LAK on r²SCAN geometries run on amorphous gallium-zinc oxide (1:2 Ga:Zn), Zn atom (bonded to 4 O; 2.95 Å from the defect) at interstitial H (charge -1; as a hydroxyl; nearest metals Zn at 2.4 Å, Zn at 2.4 Å, Zn at 2.4 Å, Zn at 2.7 Å and Ga at 2.9 Å) (remark: such values missed their lab check; a learned potential made the glass; it may ionize in a larger cell; metals trap two of the electrons, and in HSE06 such forms are almost never as stable as charge +1; includes a lasting rearrangement of the glass; the sign means little, as η is near 1) finished: QCC C_Q for Zn-67 = -11.7 MHz
DFT (r2SCAN) run on Hf on W's site in amorphous W4N, mean over sites (remark: a learned potential made the glass) finished: q_Bader(Hf) = 1.38 e, Bader volume of Hf = 12.9 Å3, on-site magnetic moment of Hf = 0 μ_B, nearest-neighbour distance from Hf = 2.43 Å
hybrid DFT (HSE06) run on Si, substitutional As adjacent to substitutional Zn, total magnetization (μB): 1 for q = 0, 0 for q = -1 (remark: such energies were too low in their lab check) finished: vertical optical emission energy, conduction band to defect, charge 0 before capture = 0.67 eV, E_abs for electron photoemission to the conduction band from q = -1 (vertical) = 0.92 eV, vertical photoluminescence energy for hole capture at charge -1 = 0.22 eV, vertical photoionisation energy for hole release from charge state 0 = 0.47 eV
DD-RSH-CAM run on ordered GeSe0.25S0.75 [P-1, #2], Ga atom occupying a Ge lattice site, ordered compound, not a random alloy, Wyckoff site 2i, 3 × S at d_avg = 2.44 Å (remark: a charge may not be stable; this method missed its lab check on levels) finished: free-to-bound emission linewidth at room temperature (electron capture in charge state 0) = 0.35 eV
r²SCAN+rVV10 on rescaled rev-vdW-DF2 geometries run on Hf in place of one Si atom 5.1 Å below the Si/Ti-terminated Ti5Si3(0001) surface (remark: the same calculation in rev-vdW-DF2 missed its lab check on pure metals; the slab may have a lower magnetic state) finished: E_f(Hf_Si) with respect to solid Hf and Si = 4.08 eV
rev-vdW-DF2 run on net reaction TiBr4(g) + 2SiHCl3(g) + 4H2(g) = TiSi2(s) + 4HBr(g) + 6HCl(g) (remark: this method missed its lab check, putting depositions too far uphill) finished: ΔE_elec of reaction = 7.64 eV, Gibbs reaction energy at 200 °C, all gases at 1 bar each = 5.56 eV, Gibbs reaction energy at 300 °C, all gases at 1 bar each = 5.14 eV, Gibbs reaction energy at 400 °C, all gases at 1 bar each = 4.73 eV
rev-vdW-DF2 run on bare Ru(0001), band of the antisymmetric C-H stretch of CH3 bonded to N (the highest in wavenumber of 3 such; 2 modes per cell) at the reacting site after the step Ta(NMe2)5 → Ta(NMe2)4* + NMe2*, 1.0 nm² cell (remark: not checked against measurements; the product may have lower forms) finished: IR intensity per cell with the field normal to the surface = 1.5 km/mol
DFT (r2SCAN) run on amorphous 1:1:2 indium-gallium-zinc oxide, O atom (bonded to 2 Ga and 1 Zn; 2.95 Å from the defect) at an O vacancy holding one H (charge -1; as H on metal; the missing O was bonded to 1 In, 1 Ga and 1 Zn; nearest metals Ga at 1.7 Å, In at 2.2 Å, Zn at 2.4 Å, Zn at 3.1 Å and Zn at 3.2 Å) (remark: not checked against measurements; a learned potential made the glass; it may ionize in a larger cell; metals trap two of the electrons, and in HSE06 such forms are almost never as stable as charge +1; without the cell's charged background, about 0.2 eV higher per unit of positive charge; with the core hole its sign may differ) finished: initial-state O 1s core-level shift (CLS) from the mean O binding energy in the defect-free film = -0.02 eV, initial-state O 1s core-level shift (CLS) from the same atom's binding energy in the pristine structure = -0.19 eV
DFT (PBEsol) run on N-substituted t-phase HfO2 (space group P42/nmc), 3.12% of anion sites N, 1.56% of O sites vacant for charge compensation, epitaxially matched to polar-phase (001) at 0% in-plane biaxial strain, oriented to minimize its own energy, Hf32O61N2 cell (remark: not checked against measurements; the tetragonal cell is distorted, and is tetragonal only on average) finished: mean electronic dielectric constant = 5.22
HSE06 on r²SCAN geometries run on amorphous indium-zinc oxide (1:5 In:Zn), O atom (bonded to 2 In and 2 Zn; 3.32 Å from the defect) at an O vacancy (charge +2; the missing O was bonded to 1 In and 2 Zn; nearest metals In at 2.1 Å, Zn at 2.3 Å, Zn at 2.4 Å, Zn at 3.1 Å and Zn at 3.1 Å) (remark: such values missed their lab check; a learned potential made the glass) finished: NQCC C_Q for ¹⁷O = -2.33 MHz
r²SCAN+rVV10 with HSE06 band edges run on Mg3CdTe4 [P-43m], Ti on Cd's site, an ordered alloy, in the growth that favours it most, with chemical potentials relative to the elements of -0.69 eV for Ti and 0 eV for Cd (remark: not checked against measurements) finished: defect formation energy at the valence band maximum (q = +2) = -0.73 eV, defect formation energy at the valence band maximum (q = +1) = -0.25 eV, defect formation energy at the valence band maximum (q = 0) = 1.03 eV, defect formation energy at the valence band maximum (q = -1) = 4.32 eV, midgap formation energy = 1.03 eV
r²SCAN on HSE06 geometries run on ZnO, S atom occupying an O lattice site adjacent to a vacancy on the Zn sublattice, charge +1, spin 1/2, about C1 symmetry, nucleus: O with 1 S at 1.63 Å and 2 Zn at 2.09 to 2.14 Å, 1.63 Å from the atom with the most spin (remark: in a test radical the isotropic part was over 25% off the all-electron value) finished: a_iso(¹⁷O) = -14.7 MHz, anisotropic ¹⁷O hyperfine coupling constant b (A∥ = a + 2b) = -16.0 MHz